First-principles data

When orthorhombic V6AlGa (space group Amm2, no. 38) (lattice fixed to that of Ta6AlGa) is calculated with PBEsol, the reflectance at 589 nm is 59.74 %, the refractive index at 589 nm is 4.011, the extinction coefficient at 589 nm is 3.839, the refractive index at 193 nm is 0.974 and the extinction coefficient at 193 nm is 2.341.
We ran PBEsol on tetragonal PtCu3 (space group P4/nmm, no. 129) and found that its volume is 12.3 Å³/atom.